First-principles data

At the ωB97M-V//ωB97X-D3(BJ) level, the gas-phase dissociation NbO(OH)3⁺ → Nb(OH)3⁺ + O (remark: not checked against measurements) shows an E_diss at 0 K of 3.72 eV.

At the r2SCAN level, an In atom (bonded to 6 O at 2.07 to 2.55 Å) in amorphous InGaZnO4 (cooled at 270 K/ps) (defect-free, quenched sample 3) (remark: such values missed their lab check, which had only other elements; a learned potential made the glass; the sign means little, as η is near 1) shows a ¹¹⁵In NMR quadrupolar coupling parameter C_Q of 253 MHz and an electric-field-gradient (EFG) asymmetry η of 0.90.

According to optB88-vdW//r²SCAN+rVV10, the reaction Ru(chd)(CO)3 → Ru(chd)(CO)2* + CO (Ru(chd)(CO)3 = tricarbonyl(1,3-cyclohexadiene)ruthenium) on Mo native oxide, modeled as a-MoO3 with 4.1 OH/nm² (lateral cell area: 1.46 nm²) (remark: r2SCAN+rVV10 missed its lab check on barriers; an electron probably moves on adsorption; from a constrained structure, not a true saddle; one patch of a glass that a learned potential made) has an energy barrier with respect to the adsorbed state of 0.94 eV.

At the ωB97M-V//ωB97X-D3(BJ) level, gaseous TiF3(NH2) (name: amidotrifluorotitanium) shows a positive-ion energy change on relaxing from the neutral's geometry of -0.76 eV and an anion energy change on optimisation from the neutral molecule's geometry of -0.79 eV.

At the r²SCAN+rVV10//rev-vdW-DF2 level, *CH2N → *CH2 + *N over Mo(111) (remark: the same calculation in rev-vdW-DF2 missed its lab check) shows an activation barrier relative to the adsorbed reactant of 0.76 eV.

According to RPBE, a single molybdenum adatom on Ru(0001) whose surface layer is a quarter Mg (remark: not checked against measurements; the added element's arrangement is assumed) has a lowest hopping diffusion barrier of 2.276 eV and an activation barrier for atomic exchange between the adatom and the surface layer of 2.558 eV.

According to r²SCAN+rVV10, the reaction Si-H* + HfCp2Cl2 → Si-Hf(C5H5)Cl2* + CpH (HfCp2Cl2 = dichlorobis(cyclopentadienyl)hafnium) on Si(100)-(2×1), with one H on each dimer atom (1.18 nm² cell) has a Hf–Si bond length of the newly formed bond in the product of 2.70 Å.

At the transition-state theory on ωB97M-V//r²SCAN+rVV10 level, (1,3-cyclohexadiene)(p-cymene)ruthenium adsorbed on a full inhibitor layer of (dimethylamino)trimethylsilane (bound by SiMe3(NMe2) + H* → SiC3H9* + C2H7N; 2.8 per nm²), less one molecule per cell, on amorphous SiO2 with 4.1 OH per nm² (1.45 nm² cell) (remark: not checked against measurements; one patch of a glass that a learned potential made; the slab has a lower form; with estimated vibrations) shows an activation energy of non-dissociative desorption at 250 °C (Arrhenius) of 0.95 eV, a log10 of the rate coefficient for molecular desorption in s⁻¹ at 150 °C of 7.6, a log10 of the rate coefficient for molecular desorption in s⁻¹ at 250 °C of 9.8 and a log10 of the rate coefficient for molecular desorption in s⁻¹ at 350 °C of 11.3.